Simulation summary

compound	space group	functional	volume [Å3/atom]
hexagonal Al3Ca2Pd	P63/mmc, #194	r2SCAN	20
cubic AgBaCaZn	F-43m, #216	r2SCAN	30
tetragonal Au5GeSb4	I4/mmm, #139	r2SCAN	23
orthorhombic B3Mo3Pt	Cmcm, #63	r2SCAN	11
monoclinic C3HfTi5	C2/m, #12	r2SCAN	14
monoclinic La2PdS3	C2/c, #15	r²SCAN+rVV10	25
rhombohedral Ag2F6GaTl	R-3, #148	r2SCAN	15
monoclinic Ba6In2Pt	P21/c, #14	r2SCAN	48